Calculated properties

compound & space group & case & theory & remark & result \\
\hline
Al$_{2}$V$_{2}$O$_{7}$ & C2/c & - & MACE-MPA-0 (machine-learned potential) & - & lowest optical phonon at the zone centre (negative if imaginary) 63.14 cm⁻¹ \\
LaAuS$_{2}$ & Pc & Se-for-S substitution (next to 2 Au), substitution level 1/16 & vdW-DF & - & calculated widest gap near the Fermi level 1.832 eV; calculated gap between filled and empty levels 1.832 eV \\
Mn$_{5}$Fe$_{7}$Pd$_{2}$Ni$_{2}$ & Pm & neutral missing Ni atom (next to 8 Fe and 4 Mn), 32-atom host supercell, chemical potentials taken from the elemental phases & PBEsol & doubtful & formation energy 3.23 eV \\
In$_{3}$Ga$_{3}$AsP$_{5}$ & Pm & - & r²SCANh & - & calculated band gap 1.83 eV \\
TaGaOCl4 & C2 & sheet, 2 layers & r²SCAN+rVV10 & - & electron effective mass 0.77 m_e \\
HgO & P3$_{2}$21 & P-for-O substitution, substitution level 1/12 & OFR2 & - & net spin moment of the cell 1 μB; largest spin moment on one atom 0.262 μB \\
MnP-type WP & - & (110) slab, 8.4 Å slab & BEEF-vdW & - & work function 4.88 eV \\
Pb$_{4}$GeSe$_{5}$ & I4 & (100) slab, 9.5 Å slab & HSEsol & - & ionization potential 4.96 eV \\
Ru$_{3}$Ir$_{2}$Ni & P3m1 & (11-20) slab, 8.1 Å slab & HSE06 & - & calculated band gap 0.00 eV \\
MgAg$_{2}$GeS$_{4}$ & I-4 & (100) slab, 5.6 Å slab & HSE06 & - & mean distance to the nearest neighbour 2.311 Å; distance between the film's outermost nuclei 4.654 Å; shortest distance between two atoms 2.181 Å \\
Ti$_{2}$MoAl$_{5}$ & P4/mmm & Zr-for-Ti substitution (site 2 of 2), substitution level 1/8 & r²SCAN+SOC & - & density of states within about 0.4 eV of the Fermi level 0.615 states/eV per atom \\
InAl5As6 & P-4m2 & C substituting for As (site 2 of 3), 1 in 12 & TASK & doubtful & net spin moment of the cell 0.159 μB; largest spin moment on one atom 0.038 μB \\
CsCuCoS2 & I-4m2 & - & PBEsol & - & magnetic moment 0.53 μB/atom \\
spinel ZnGa2O4 & Fd-3m & Nb substituting for Zn, 1 in 4 & PBEsol+DMFT & - & largest lasting moment of a d shell in the paramagnet 1.862 μB; largest instantaneous moment of a d shell 2.081 μB \\
YTiSi$_{2}$O$_{7}$ & C2 & neutral missing Si atom, cell size N$_{atoms}$ = 33 & r²SCAN0 & - & calculated gap between filled and empty levels 3.675 eV; net spin moment of the cell 1 μB; largest spin moment on one atom 0.742 μB \\
RbTlS2O8 & R32 & - & DD-RSH-CAM & - & calculated gap between filled and empty levels 6.314 eV \\